| compound | symmetry | case | functional | work function [eV] |
|---|---|---|---|---|
| tetragonal GdTl (101) surface | P4/mmm, No. 123 | GdTl termination above GdTl | r2SCAN | 3.64 |
| hexagonal La7Pd3 (10-11) surface | P6_3mc, No. 186 | Pd termination above 2 La (out of 3 La) and 2 La | r2SCAN | 2.79 |
| alpha-ZrSb2 (010) surface | - | Sb termination above Sb and 2 Zr | r2SCAN | 4.36 |
| cubic Y4PdGa12 (110) surface | Im-3m, No. 229 | half a layer of Ga termination above Y2PdGa2 | r2SCAN | 3.94 |
| C15 YbRh2 (311) surface | - | Yb termination above 3 Rh | r2SCAN | 3.60 |
| tetragonal Zr2Ni2InSb (112) surface | I-42d, No. 122 | InSb termination above 2 Ni | r2SCAN | 4.56 |
| tetragonal Ti2Pt2GaSb (112) surface | I-42d, No. 122 | Ti termination above Ti and 2 Pt | r2SCAN | 3.61 |
| hexagonal Au2Al2Sn (0001) surface | P6_3/mmc, No. 194 | half a layer of Sn termination above Au | r2SCAN | 4.55 |
| tetragonal LaRh2Si2N (103) surface | I4/mmm, No. 139 | Rh termination above Si | r2SCAN | 3.96 |
| orthorhombic MgNi2Sn2 (001) surface | Pmmn, No. 59 | Ni termination above Sn | r2SCAN | 4.20 |
| SbTeSe | C2/m | (001) surface, ending in half a plane of Sb over Te | r2SCAN+rVV10 | 5.04 |
| tetragonal SrCu4Sn2 (310) surface | I4/mcm, No. 140 | Cu termination above Sn | r2SCAN | 3.89 |
| orthorhombic Sr4Ca3Sn3N2 (010) surface | Cmmm, No. 65 | Sr termination above Sn | r2SCAN | 2.12 |
| hexagonal Zr3Pd2PtIn3 (10-10) surface | P-62m, No. 189 | half a layer of ZrPtIn termination above In | r2SCAN | 4.14 |
| La3Si2 | P4/mbm | (001) surface, ending in 2 La over LaSi2 | r2SCAN | 3.01 |
| monoclinic Sr3Zn3Al (001) surface | C2/m, No. 12 | Sr termination above Al | r2SCAN | 2.42 |
| cubic Sr2FeMoO6 (331) surface | Fm-3m, No. 225 | 2 O (out of SrO3) termination above Fe, SrO (out of SrO3) and Mo | r2SCAN | 3.77 |
| cubic Cu3Zn (100) surface | Pm-3m, No. 221 | 2 Cu termination above CuZn | r2SCAN | 4.46 |
| tetragonal CuGa2S4 (001) surface | P-42m, No. 111 | Cu termination above 2 S | r2SCAN | 5.58 |
| La8Bi4SbTe3 | R-3m | (01-12) surface, ending in La4Bi2SbTe over La4Bi2Te2 | r2SCAN+rVV10 | 3.19 |
| rhombohedral Hf2PtAl3 (10-11) surface | R-3m, No. 166 | PtAl2 termination above Hf | r2SCAN | 4.64 |
| monoclinic Sc2Si9B36C (110) surface | Cm, No. 8 | B termination above Sc | r2SCAN | 4.48 |
| NiAs-type CrSe (10-11) surface | - | half a layer of Cr termination above Se | r2SCAN | 4.02 |
| hexagonal Ag3F4 (10-10) surface | P6_3/m, No. 176 | Ag termination above F | r2SCAN | 5.59 |